{"formula": "MgCaK2Sb2", "sg": "No. 115", "xc": "r2SCAN+rVV10", "vibrational Helmholtz free energy at 50 K [meV/atom]": 22, "vibrational Helmholtz free energy at 100 K [meV/atom]": 16, "vibrational Helmholtz free energy at 200 K [meV/atom]": -10, "vibrational Helmholtz free energy at 298 K [meV/atom]": -47, "vibrational Helmholtz free energy at 600 K [meV/atom]": -205, "vibrational Helmholtz free energy at 1000 K [meV/atom]": -474}
{"formula": "GeSiON2", "sg": "No. 4", "xc": "r²SCAN", "max. longitudinal piezo coefficient e [C m⁻²]": 0.34, "maximum longitudinal piezoelectric strain coefficient [pC/N]": 2.0, "highest piezoelectric d constant for shear deformation [pC/N]": 4.6, "absolute value of the hydrostatic piezoelectric modulus d_h [pC/N]": 0.4, "maximum g_33 over all directions [mV m/N]": 35.4, "square of the maximum thickness-mode electromechanical coupling factor [%]": 0.6}
{"formula": "Ba2GdB2O6Cl", "sg": "No. 11", "xc": "r²SCAN", "volume [Å^3/atom]": 16.3}
{"formula": "grumiplucite (HgBi2S4)", "case": "holes", "xc": "r2SCAN with spin–orbit coupling", "remark": "The undoped crystal's own electrons and holes change the coefficient by 10 μV/K or more up to 10¹⁸ per cm³ at 900 K, and the second set's often at heavier doping and lower temperature too. Those values hang on the gap, and on giving electrons and holes the same relaxation time. r2SCAN usually makes a gap too narrow. HSE06 gives these bands a gap of 1.35 eV", "largest ratio of power factor to scattering time at 300 K with a thermopower of at least 100 μV/K in magnitude [×10¹⁰ W/(m K² s)]": 6.5}